Calculated properties

- Be2CuGaTe4 (I-42m): DFT (r2SCAN) a 5.848 Å, unit-cell parameter c 11.68 Å
- kesterite Ag₂ZnGeSe₄, B-on-Ge substitution (B_Ge), sublattice concentration 1/5: DFT (r2SCAN) a 5.957 Å, unit-cell parameter c 10.88 Å, doped-site bond distance d_avg, averaged over the 4 nearest neighbours 2.083 Å, relative variation of the volume per atom -2.792 %